{"compound": "cluster of 4 Bi atoms on Ir(111)", "system": "lowest heaped or upright form", "method": "r2SCAN+rVV10", "shortest Bi-Bi distance within the cluster [Å]": 3.03, "shortest distance to a surface Ir atom [Å]": 2.69, "net Bader charge on the cluster [e]": 1.35, "net Hirshfeld spin moment on the cluster [μB]": 0.0, "adhesion energy against the free cluster frozen in this shape (positive if bound) [eV]": 8.27}
{"compound": "Bi_3 cluster on β-Si3N4(10-10) with 4.5 NH2 and 4.5 NH groups per nm²", "system": "lowest flat-lying form", "method": "r2SCAN+rVV10", "shortest Bi-Bi distance within the cluster [Å]": 2.92, "shortest distance to a surface N atom [Å]": 2.51, "net Bader charge on the cluster [e]": -0.04, "net Hirshfeld spin moment on the cluster [μB]": 0.9, "adhesion energy against the free cluster frozen in this shape (positive if bound) [eV]": 1.08}